Within r²SCAN, the (001) facet of Ta-Nb-Tl compound Ta9Nb2Tl in P4/nmm is found to have a γ_surf of 0.2 J/m^2.
Within r²SCAN, the (103) surface of CuAgAl in P2/m is found to have a γ_surf of 1.0 J/m^2.
Nb3Si5As(111) in C2 was studied in r2SCAN+rVV10, where its γ_surf equals 2.0 J/m^2.
Within r²SCAN, the (112) facet of Ir-Ga-Sn compound Ir2Ga2Sn in Pcca is found to have a γ_surf of 1.4 J/m^2.
The (31-1) surface of Li2HoYTe4 in P2/m was studied in r²SCAN, where its γ_surf equals 0.3 J/m^2.
Within r²SCAN, the (001) facet of lanthanum manganese titanium oxide LaMnTi2O6 in P4_2/nmc is found to have a γ_surf of 1.3 J/m^2.
MgB2C2(001) in P222_1 was studied in PBEsol, where its γ_surf equals 1.5 J/m^2.
Within r²SCAN, the (10-12) facet of yttrium gallium nitride Y4GaN3 in P6_3/mmc is found to have a γ_surf of 1.5 J/m^2.